1. La6FeNiIn2 intermetallic (I4mm): DFT-r2SCAN imaginary part of the interband dielectric function at 0.5 eV 56, imaginary part of the interband dielectric function at 0.75 eV 51, imaginary part of the interband dielectric function at 1 eV 27, imaginary part of the interband dielectric function at 1.25 eV 22, imaginary part of the interband dielectric function at 1.5 eV 22, imaginary part of the interband dielectric function at 2 eV 17
2. Ba2PtAgZn intermetallic (P2_1/m): DFT-r2SCAN imaginary part of the interband dielectric function at 3 eV 7.8, imaginary part of the interband dielectric function at 5 eV 3.6
3. SrIrZn2 intermetallic (R3m): DFT-r2SCAN imaginary part of the interband dielectric function at 3 eV 7.6, imaginary part of the interband dielectric function at 5 eV 3.3
4. Ca4In3Ge (calcium indium germanide) (Pmm2): DFT-r2SCAN imaginary part of the interband dielectric function at 3 eV 9.7, imaginary part of the interband dielectric function at 5 eV 5.9
5. MoMnFe2 intermetallic (F-43m): DFT-r2SCAN imaginary part of the interband dielectric function at 3 eV 26, imaginary part of the interband dielectric function at 5 eV 9.9
6. Ba2MgAg4Al3 intermetallic (P-4m2): DFT-r2SCAN imaginary part of the interband dielectric function at 0.5 eV 64, imaginary part of the interband dielectric function at 0.75 eV 44, imaginary part of the interband dielectric function at 1 eV 36, imaginary part of the interband dielectric function at 1.25 eV 28, imaginary part of the interband dielectric function at 1.5 eV 23, imaginary part of the interband dielectric function at 2 eV 14
7. Hf2NbSn (P4/mmm): DFT-r2SCAN imaginary part of the interband dielectric function at 0.5 eV 38, imaginary part of the interband dielectric function at 0.75 eV 34, imaginary part of the interband dielectric function at 1 eV 28, imaginary part of the interband dielectric function at 1.25 eV 30, imaginary part of the interband dielectric function at 1.5 eV 27, imaginary part of the interband dielectric function at 2 eV 18
8. Ca2LaGeN (P4/mmm): DFT-r2SCAN imaginary part of the interband dielectric function at 3 eV 13, imaginary part of the interband dielectric function at 5 eV 6.9
9. ZnIn5Ga intermetallic (C2/c): DFT-r2SCAN imaginary part of the interband dielectric function at 0.5 eV 255, imaginary part of the interband dielectric function at 0.75 eV 130, imaginary part of the interband dielectric function at 1 eV 77, imaginary part of the interband dielectric function at 1.25 eV 50, imaginary part of the interband dielectric function at 1.5 eV 33, imaginary part of the interband dielectric function at 2 eV 15
10. Cu2O4Sb2Se2Y (I4/mmm): r2SCAN+rVV10 imaginary part of the interband dielectric function at 0.5 eV 31, imaginary part of the interband dielectric function at 0.75 eV 5.4, imaginary part of the interband dielectric function at 1 eV 1.3, imaginary part of the interband dielectric function at 1.25 eV 1.3, imaginary part of the interband dielectric function at 1.5 eV 1.2, imaginary part of the interband dielectric function at 2 eV 3.9
11. Y4Bi2N (yttrium bismuth nitride) (I4/mmm): r2SCAN+rVV10 imaginary part of the interband dielectric function at 3 eV 12, imaginary part of the interband dielectric function at 5 eV 11
12. ScFeB4 (Pbam): DFT-r2SCAN imaginary part of the interband dielectric function at 3 eV 15, imaginary part of the interband dielectric function at 5 eV 11
13. CrPt6Ga intermetallic (P4/mmm): DFT-r2SCAN imaginary part of the interband dielectric function at 0.5 eV 64, imaginary part of the interband dielectric function at 0.75 eV 44, imaginary part of the interband dielectric function at 1 eV 37, imaginary part of the interband dielectric function at 1.25 eV 37, imaginary part of the interband dielectric function at 1.5 eV 30, imaginary part of the interband dielectric function at 2 eV 28
14. Ca3Pd3Ge (Cmcm): DFT-r2SCAN imaginary part of the interband dielectric function at 0.5 eV 84, imaginary part of the interband dielectric function at 0.75 eV 52, imaginary part of the interband dielectric function at 1 eV 32, imaginary part of the interband dielectric function at 1.25 eV 22, imaginary part of the interband dielectric function at 1.5 eV 17, imaginary part of the interband dielectric function at 2 eV 8.9
15. FeCoNiZn intermetallic (F-43m): DFT-r2SCAN imaginary part of the interband dielectric function at 3 eV 11, imaginary part of the interband dielectric function at 5 eV 5.7
16. Sr2CaAg3Sn4 intermetallic (P-4m2): DFT-r2SCAN imaginary part of the interband dielectric function at 3 eV 9.1, imaginary part of the interband dielectric function at 5 eV 4.6
17. CaPdAlSi2 (calcium palladium aluminum silicide) (I-4m2): DFT-r2SCAN imaginary part of the interband dielectric function at 0.5 eV 7.1, imaginary part of the interband dielectric function at 0.75 eV 8.7, imaginary part of the interband dielectric function at 1 eV 11, imaginary part of the interband dielectric function at 1.25 eV 16, imaginary part of the interband dielectric function at 1.5 eV 14, imaginary part of the interband dielectric function at 2 eV 16
18. LaPdGe3 (I4mm): DFT-r2SCAN imaginary part of the interband dielectric function at 0.5 eV 31, imaginary part of the interband dielectric function at 0.75 eV 32, imaginary part of the interband dielectric function at 1 eV 26, imaginary part of the interband dielectric function at 1.25 eV 31, imaginary part of the interband dielectric function at 1.5 eV 31, imaginary part of the interband dielectric function at 2 eV 26
19. Y2Rh5Zn2Sb (yttrium rhodium zinc antimonide) (P4/mbm): DFT-r2SCAN imaginary part of the interband dielectric function at 3 eV 11, imaginary part of the interband dielectric function at 5 eV 11
20. Y2PtCu (Pmc21): DFT-r2SCAN imaginary part of the interband dielectric function at 3 eV 9.9, imaginary part of the interband dielectric function at 5 eV 6.8
21. ScMg2Pd intermetallic (F-43m): DFT-r2SCAN imaginary part of the interband dielectric function at 0.5 eV 36, imaginary part of the interband dielectric function at 0.75 eV 48, imaginary part of the interband dielectric function at 1 eV 36, imaginary part of the interband dielectric function at 1.25 eV 18, imaginary part of the interband dielectric function at 1.5 eV 11, imaginary part of the interband dielectric function at 2 eV 13
22. AsLa2Ni2Sb (P-6m2): DFT-r2SCAN imaginary part of the interband dielectric function at 3 eV 9.1, imaginary part of the interband dielectric function at 5 eV 12
23. Cr3S4 (Fd-3m): DFT-r2SCAN imaginary part of the interband dielectric function at 3 eV 3.7, imaginary part of the interband dielectric function at 5 eV 6.4
24. BMo4Si (P4/mcc): DFT-r2SCAN imaginary part of the interband dielectric function at 3 eV 20, imaginary part of the interband dielectric function at 5 eV 13